Computed values

Formula & Symmetry & Theory & Plasma energy of the free electrons [eV] \\
\hline
tetragonal K$_2$Ta$_2$O$_5$ & #131 & r2SCAN, from the optical spectrum & 3.56 \\
monoclinic Ti$_2$O$_2$N & #15 & r2SCAN, from the optical spectrum & 2.27 \\